When SrTiN2(001) on SrTiO3(100) is calculated with r2SCAN+rVV10, the W_sep is 3.22 J m⁻², the shortest interatomic distance across the interface is 2.04 Å and the potential step due to the interface dipole is -2.62 eV.
When Ni8SiP2 (P-3, No. 147) is calculated with r²SCAN, the crystal density is 7.94 g/cm3, the energy relative to competing phases is 19 meV per atom, the cohesive energy per atom is 4.88 eV atom⁻¹ and the electronic density of states at the Fermi level N(EF) is 0.53 per eV per atom.